First-principles data

With DFT (PBEsol), we obtain for the (010) surface of O4TiV (Cmmm, no. 65) (9.8 Å thick) a surface energy γ of 0.5 J m⁻².